Calculated properties

We ran RPBE//rev-vdW-DF2 on cyclo[CH2CHCHCHCHCHCHCH] adsorbed on Al/Cu-terminated η2-CuAl(001) (axes b < c < a) (remark: the same calculation in rev-vdW-DF2 missed its lab check) and found that its ΔE_f [CH4(g)/H2(g) reference] is 10.35 eV.